crystal, space group, functional, surface energy [J/m2]
Sr6Mg23Cd (110) surface, Fm-3m, r²SCAN, 0.7